Computed values

crystal  symmetry  functional  remark  result
Ag3InCl7  Cm  r²SCAN+rVV10  -  n(Ag 4d) per atom summed over filled states 9.8; mean energy of the filled silver 4d states measured from the Fermi level -2.52 eV; n(In 5s) per atom summed over filled states 0.8; mean energy of the filled indium 5s states measured from the Fermi level -7.28 eV; n(In 5p) per atom summed over filled states 1.4; n(Cl 3p) per atom summed over filled states 5.5
PaIrS4  Cccm  r2SCAN meta-GGA  -  NN Ir–S separation 2.41 Å; NN Pa–S separation 2.62 Å
PbCo(SeO4)2  C2/m  r²SCAN+U shifted to the HSE06 gap  -  RI (long-wavelength limit) 1.88; electronic contribution to the dielectric constant 3.54; 589 nm refractive index 1.92; birefringence in the long-wavelength limit 0.055; Δn at 589 nm 0.057; Abbe number Vd 32
PbBeF4  Pnma  r²SCAN+rVV10  -  effective mass of electrons 0.80 m_0
DyPtAl  Pnma  r2SCAN meta-GGA  -  stiffness coefficient c44 68.9 GPa; stiffness coefficient c55 21.2 GPa; stiffness coefficient c66 38.3 GPa
Mg2Co3Zn  R-3m  r2SCAN meta-GGA  -  CIELAB lightness L* 80; a* coordinate in CIELAB color space 4; CIELAB yellow-blue coordinate b* 2; C* 5
Cs2Zn3GeP4  C222  r²SCAN+rVV10  -  unsigned quadrupole coupling constant (QCC) of Ge 9.79 MHz; highest nuclear quadrupole resonance frequency of germanium 1.63 MHz; electric field gradient Vzz at P 6.00 ×10²¹ V/m²; EFG asymmetry (P) 0.06
Sc3Ni2CuZn3  P-62m  r2SCAN meta-GGA  -  NN Cu–Zn separation 2.47 Å; NN Ni–Zn separation 2.59 Å; NN Sc–Ni separation 2.69 Å
Mg2Rh  P-62m  r2SCAN meta-GGA  -  g(EF) 0.32 per eV per atom
Tl2CaGeBr6  R3  r²SCAN+rVV10  -  effective mass of conduction electrons within the a–b plane 1.1 m_0; me*[001] 0.87 m_0
Ca2Pd2Al  Immm  r2SCAN meta-GGA  metallic, and in good metals electrons carry most of the heat  B/G 2.21; longitudinal wave velocity 4.67 km/s; transverse elastic wave velocity vt 2.48 km/s; Debye-averaged speed of sound 2.77 km/s; Debye temperature TD 296 K; κph,min 0.69 W/m-K
HfTiMnCo  P4mm  r2SCAN meta-GGA  -  calculated VBM–CBM gap 0.00 eV